Relaxed structures from a DFT study of perovskite BaZrO3 with 1 Mg for Zr and 2 Nb for Zr in 8 formula units; lowest arrangement found, stress-free

They can include metastable forms, forms that only their symmetry keeps from distorting, and reference structures, such as a clean host or a free molecule. Many lattices were held, and may come from another functional. Learned potentials proposed many of the starting structures, and made any amorphous part.

A crystal, started in the perovskite structure (Ba8MgNb2Zr5O24), loosely relaxed in PBEsol with the lattice free:
{"group": "P4/mmm", "cell": {"a": 8.275, "c": 8.302}, "sites": [["Ba", "8r", 0.258, 0.258, 0.2581], ["Mg", "1d", 0.5, 0.5, 0.5], ["Nb", "1b", 0, 0, 0.5], ["Nb", "1c", 0.5, 0.5, 0], ["O", "2g", 0, 0, 0.2593], ["O", "2h", 0.5, 0.5, 0.2358], ["O", "4i", 0, 0.5, 0.2492], ["O", "4l", 0, 0.2501, 0], ["O", "4m", 0, 0.241, 0.5], ["O", "4n", 0.2566, 0.5, 0], ["O", "4o", 0.2474, 0.5, 0.5], ["Zr", "1a", 0, 0, 0], ["Zr", "2e", 0, 0.5, 0.5], ["Zr", "2f", 0, 0.5, 0]]}

A crystal, started in the perovskite structure (Ba8MgNb2Zr5O24), relaxed in PBEsol with the lattice free:
{"group": "P4/m", "cell": {"a": 8.281, "c": 8.282}, "sites": [["Ba", "8l", 0.2569, 0.7421, 0.2445], ["Mg", "1c", 0.5, 0.5, 0], ["Nb", "2e", 0, 0.5, 0], ["O", "2g", 0, 0, 0.2475], ["O", "2h", 0.5, 0.5, 0.2499], ["O", "4i", 0, 0.5, 0.243], ["O", "4j", 0.0062, 0.2558, 0], ["O", "4j", 0.2368, 0.5056, 0], ["O", "4k", 0.0274, 0.7488, 0.5], ["O", "4k", 0.2482, 0.4744, 0.5], ["Zr", "1a", 0, 0, 0], ["Zr", "1b", 0, 0, 0.5], ["Zr", "1d", 0.5, 0.5, 0.5], ["Zr", "2f", 0, 0.5, 0.5]]}

A crystal, started in the perovskite structure (Ba8MgNb2Zr5O24), relaxed in r2SCAN+rVV10 with the lattice free:
{"group": "P4/m", "cell": {"a": 8.322, "c": 8.289}, "sites": [["Ba", "8l", 0.2573, 0.7427, 0.2455], ["Mg", "1c", 0.5, 0.5, 0], ["Nb", "2e", 0, 0.5, 0], ["O", "2g", 0, 0, 0.2473], ["O", "2h", 0.5, 0.5, 0.2491], ["O", "4i", 0, 0.5, 0.2426], ["O", "4j", 0.0003, 0.2559, 0], ["O", "4j", 0.2363, 0.5002, 0], ["O", "4k", 0.0014, 0.7488, 0.5], ["O", "4k", 0.2483, 0.4987, 0.5], ["Zr", "1a", 0, 0, 0], ["Zr", "1b", 0, 0, 0.5], ["Zr", "1d", 0.5, 0.5, 0.5], ["Zr", "2f", 0, 0.5, 0.5]]}

A crystal, started in the perovskite structure (Ba8MgNb2Zr5O24), relaxed in LDA with the lattice free:
{"group": "P4/m", "cell": {"a": 8.209, "c": 8.225}, "sites": [["Ba", "8l", 0.257, 0.7419, 0.2439], ["Mg", "1c", 0.5, 0.5, 0], ["Nb", "2e", 0, 0.5, 0], ["O", "2g", 0, 0, 0.2477], ["O", "2h", 0.5, 0.5, 0.2495], ["O", "4i", 0, 0.5, 0.2431], ["O", "4j", 0.0072, 0.2558, 0], ["O", "4j", 0.2378, 0.5064, 0], ["O", "4k", 0.0327, 0.7488, 0.5], ["O", "4k", 0.2483, 0.4696, 0.5], ["Zr", "1a", 0, 0, 0], ["Zr", "1b", 0, 0, 0.5], ["Zr", "1d", 0.5, 0.5, 0.5], ["Zr", "2f", 0, 0.5, 0.5]]}
